Computed values

crystal	system	method	remark	Ti 2p3/2 core-level shift with respect to the substrate line [eV]
bare TiN(100)	surface Ti atom (bonded to 5 N, and to F of the adsorbate; 0.1 Å above the adsorbate-free surface's top heavy atom; one of 4 alike) beside reacted SF6 (split into F2S (with no bond to the surface) and 4 × F (on Ti)), coverage 0.86 per nm²	RPBE ΔSCF on r2SCAN+rVV10 geometries	its lab check passed, but had no case like this; other products may be lower	0.83